DFT results

antipolar Pbca HfO2 (011) slab in vacuum (5 cation layers), Miller indices referred to a 10.0 × 5.2 × 5.0 Å cell, clean surface by r2SCAN+rVV10 (remark: not checked against measurements; it may have no barrier to the lower form; only metastable) => surface energy per unit area (mean of both faces) 2.18 J/m², energy with respect to the bulk monoclinic (P21/c) phase 1009.9 meV per cation, ΔE above the lowest-energy configuration found for the same film 16 meV per cation, unsigned vacuum potential jump ΔV_vac between opposite faces 0.00 eV